Na2Cd2F4BrCl (I4mm) / vdW-DF3-opt2 / formation energy: -2.1 eV/atom
ZrNbRuN₃ (zirconium niobium ruthenium nitride) (No. 182) / rSCAN / formation energy: -0.8 eV/atom
VRh intermetallic (No. 221) / r2SCAN / formation energy: -0.3 eV/atom
Ti3Nb3Ir2 (Pmm2) / LDA (remark: doubtful: it includes the strain energy of another functional's geometry) / formation energy: -0.5 eV/atom
NbOsP (F-43m) / RPA@r2SCAN / formation energy: -0.4 eV/atom
HfNi6Sn (P-6m2) / r2SCAN / formation energy: -0.3 eV/atom
ZrTi₂CuIn₂ intermetallic (No. 139) / r2SCAN+D3(BJ)-ATM / formation energy: -0.2 eV/atom
MoIr₂Ga intermetallic (No. 123) / HSE06 (remark: doubtful: it includes the strain energy of another functional's geometry) / formation energy: -0.5 eV/atom
SrLaPdIn intermetallic (No. 216) / PBEsol / formation energy: -0.4 eV/atom
ZrMoSe₂Te₂ (No. 156) / LDA / formation energy: -0.7 eV/atom
MgGa2O3Se (P1) / r2SCAN / formation energy: -1.9 eV/atom
WTa2Mo3 (Cmm2) / r2SCAN+SOC / formation energy: 0.0 eV/atom